At the DFT-r2SCAN level, a neutral Mg vacancy defect (9-fold site) in SrMg5Zn2 (Immm, no. 71) (24-site supercell) shows an average DOS within approximately ±0.4 eV of the Fermi level of 0.458 states/eV per atom.
At the DFT (LDA) level, Se-site S in Sc5CSe4 (I4/m, no. 87) (1 out of 12) shows an average DOS within approximately ±0.4 eV of the Fermi level of 0.477 states/eV per atom.
According to DFT-HSE06, a neutral Sc vacancy defect in YScCu (P31m, no. 157) (27-site supercell) has an average DOS within approximately ±0.4 eV of the Fermi level of 0.623 states/eV per atom.
According to DFT-HSE06, ordered Hf0.5Zr1.5N (Cmmm, no. 65) has an average DOS within approximately ±0.4 eV of the Fermi level of 0.346 states/eV per atom.